First-principles data

SevenNet-l3i5 (machine-learned potential) predicts that Ga2TiO5 (Cmcm) has a formation energy from the elements of -2.26 eV per atom.

PET-MAD-S 1.6 (machine-learned potential) gives cubic K3ScF6 (Fm-3m) a formation energy from the elements of -3.55 eV per atom.